Calculated properties

orthorhombic Ca5Zr3F22 [No. 18] was studied in r2SCAN meta-GGA, where its mass-specific isochoric heat capacity at 298 K equals 0.709 kJ/(kg K).
Within r2SCAN+rVV10, monoclinic SrP2S6 [No. 15] is found to have a mass-specific isochoric heat capacity at 298 K of 0.559 kJ/(kg K).
triclinic Mg2InWO6 [No. 1] was studied in r2SCAN+U, where its mass-specific isochoric heat capacity at 298 K equals 0.426 kJ/(kg K).
Within r2SCAN meta-GGA, monoclinic RbNb2PS10 [No. 7] is found to have a mass-specific isochoric heat capacity at 298 K of 0.481 kJ/(kg K).
Within r2SCAN+rVV10, orthorhombic CaSn2Te3 [No. 71] is found to have a mass-specific isochoric heat capacity at 298 K of 0.222 kJ/(kg K).
Within r2SCAN+rVV10, monoclinic Pt2IrO6 [No. 12] is found to have a mass-specific isochoric heat capacity at 298 K of 0.232 kJ/(kg K).
Within r2SCAN meta-GGA, monoclinic Ag3PO4 [No. 15] is found to have a mass-specific isochoric heat capacity at 298 K of 0.364 kJ/(kg K).
monoclinic MnH2CPO6 [No. 12] was studied in r2SCAN+U, where its mass-specific isochoric heat capacity at 298 K equals 0.785 kJ/(kg K).
Within r2SCAN+U, AgCuNiF6 [P-31c] is found to have a mass-specific isochoric heat capacity at 298 K of 0.563 kJ/(kg K).
monoclinic Y2SnTe4 [No. 12] was studied in r2SCAN+rVV10, where its mass-specific isochoric heat capacity at 298 K equals 0.212 kJ/(kg K).
Within r2SCAN meta-GGA, Ca2VO4Cl [Pbcm] is found to have a mass-specific isochoric heat capacity at 298 K of 0.683 kJ/(kg K).
orthorhombic Tl2SbF5 [No. 63] was studied in r2SCAN+rVV10, where its mass-specific isochoric heat capacity at 298 K equals 0.293 kJ/(kg K).